Compound & Method & Remark & Result \\
\hline
surface decomposition of Rh(CH2CHCH2)* to Rh* + CH2CHCH2* over Rh(211) & harmonic transition-state theory on optB88-vdW//rev-vdW-DF2 & the same calculation in rev-vdW-DF2 missed its lab check on barriers; no saddle was found on the path & 200 °C forward rate constant, log10(k/s⁻¹) 13.0; 300 °C forward rate constant, log10(k/s⁻¹) 13.1; 400 °C forward rate constant, log10(k/s⁻¹) 13.1; log10 of the reverse reaction rate per site in s⁻¹ at unit coverages and 300 °C 11.6 \\
elementary step HCHO* + * → HCO* + H* on Ru(0001) & harmonic transition-state theory on rev-vdW-DF2 & this method missed its lab check on barriers & 200 °C forward rate constant, log10(k/s⁻¹) 13.0; 300 °C forward rate constant, log10(k/s⁻¹) 13.1; 400 °C forward rate constant, log10(k/s⁻¹) 13.1; log10 of the reverse reaction rate per site in s⁻¹ at unit coverages and 300 °C 8.1; log10 of the reaction probability per gas-surface collision at 300 °C 0.0 \\
Langmuir–Hinshelwood step Al(CH3)3Br* + MoO2Br* → Al(CH3)2Br* + MoO2(CH3)Br* on Mo(321) & harmonic transition-state theory on RPBE//rev-vdW-DF2 & the program warned about an electronic state; close to its periodic image, so may depend on the cell's size; the path may rise further; only an estimate, as no saddle converged; further bonds break past the saddle & log10 of the forward rate constant in s⁻¹ at 200 °C, per site at unit coverages 8.3; log10 of the forward rate constant in s⁻¹ at 300 °C, per site at unit coverages 9.0; log10 of the forward rate constant in s⁻¹ at 400 °C, per site at unit coverages 9.5; log10 of the reverse reaction rate per site in s⁻¹ at unit coverages and 300 °C 6.8 \\
CH2CHCHCH2* → CH2CHCHCH* + H* on the Si-terminated tetragonal MoSi2(112) surface & harmonic transition-state theory on r²SCAN+rVV10//rev-vdW-DF2 & the same calculation in rev-vdW-DF2 missed its lab check on barriers & 200 °C forward rate constant, log10(k/s⁻¹) -2.2; 300 °C forward rate constant, log10(k/s⁻¹) 0.4; 400 °C forward rate constant, log10(k/s⁻¹) 2.3; log10 of the reverse reaction rate per site in s⁻¹ at unit coverages and 300 °C 1.2; log10 of the reaction probability per gas-surface collision at 300 °C 0.0 \\